adsorbed Al(Me-amd)Cl2 on RuAl(110) with Al/Ru termination, Me-amd: N,N'-dimethylacetamidinate by r²SCAN+rVV10//rev-vdW-DF2 (remark: the same calculation in rev-vdW-DF2 missed its lab check on binding energies; the slab's lower magnetic state isn't used) → harmonic ΔG_ads at 200 °C, 10 Pa -0.93 eV, harmonic ΔG_ads at 300 °C, 10 Pa -0.61 eV, harmonic ΔG_ads at 400 °C, 10 Pa -0.29 eV
NHNH* on Ir(100) by rev-vdW-DF2 (remark: this method missed its lab check on binding energies) → harmonic ΔG_ads at 200 °C, 10 Pa -1.87 eV, harmonic ΔG_ads at 300 °C, 10 Pa -1.60 eV, harmonic ΔG_ads at 400 °C, 10 Pa -1.32 eV